At the HSE06 level, DyOs2Si2 (space group I4/mmm) shows an electronic density of states near the Fermi level (within about 0.4 eV) of 0.795 states/eV per atom, a spin polarization near the Fermi level of -46.58 % and a max. atomic spin moment ms of 4.814 μB.
At the PET-OMat-S (machine-learned potential) level, HfTi4C5 (space group C2/m) shows a V/N of 11 Å³/atom.
According to r²SCAN, the neutral V_Au defect in AuBa2O2Cl (space group R-3m, #166) (42-atom cell) has a net μ_spin per cell of 1 μB and a max. atomic spin moment ms of 0.066 μB.
According to r²SCAN, the neutral H_i defect in AgCo4Nb (space group F-43m, #216) (24-atom cell) has a largest atomic shift in the host crystal of 0.165 Å.
At the PBEsol level, CrMo4V8 (space group C2/m, #12) shows a B0 of 228 GPa.
According to PBEsol0, BiTa3Li12O16 (space group R3m, #160) (remark: doubtful: it includes the strain energy of another functional's geometry) has an excess enthalpy over a mechanical mixture of I-43m Li3BiO4 and I-43m Li3TaO4 of 0.814 meV/atom.
According to r²SCAN, a (110)-cut slab of Pd3Te (about 14 Å thick, with Pt for the outermost Pd) (remark: doubtful: the cells may differ in a second way, such as a distortion that only some of them made, so their differences needn't come from the stated change) has a vacuum work function of 4.7 eV.
According to HSE06, an AuBa2O2I(11-20) slab (space group R-3m, #166) (4.3 Å film) has a computed E_gap of 3.3 eV.
At the HISS level, the neutral V_Pd defect (next to 6 Nb and 6 Pd) in Pd5Nb4 (space group I4/mmm, #139) (27-atom cell) shows an electronic density of states near the Fermi level (within about 0.4 eV) of 0.548 states/eV per atom.
According to r²SCAN, the neutral Au_La defect in AuPt2La2 (space group P4/mbm, #127) (30-atom cell, from the pure elements) has an E_f of 2.6 eV.
According to BEEF-vdW, AuRh2La2 (space group Cmmm, #65) has an electronic density of states near the Fermi level (within about 0.4 eV) of 0.641 states/eV per atom.
According to HISS, the neutral V_Pd defect (12-fold site) in Pd5YCaSi2 (space group P4/mmm, #123) (36-atom cell) has an electronic density of states near the Fermi level (within about 0.4 eV) of 0.357 states/eV per atom.
At the MACE-MPA-0 (machine-learned potential) level, RhRu3La2Si2P2 (space group C2, #5) shows a GH of 73.85 GPa, a Hill Young's modulus EH of 186.2 GPa, a maximum zone-centre phonon frequency ω_max of the modelled cell of 340.1 cm⁻¹, an excess enthalpy over a mechanical mixture of I4mm LaRu2SiP and I4mm LaRh2SiP of -5.623 meV/atom, a νH of 0.261 and a longitudinal acoustic velocity (polycrystalline average) of 5.443 km/s.
At the r2SCAN+D3(BJ)-ATM level, an AgHfSc(1 0 0) slab (space group Pnma, #62) (9.5 Å film) shows an electronic density of states near the Fermi level (within about 0.2 eV) of 1.069 states/eV per atom.
According to PET-OMAD-S (machine-learned potential), Zn2Au2YSr (space group P-3m1, #164) has a lowest ω_opt(Γ) (< 0 if imaginary) of 64.00 cm⁻¹.
At the r²SCAN level, TaNbInC (space group P-6m2) shows a lattice parameter along the a axis of 3.168 Å and a lattice constant c of 14.44 Å.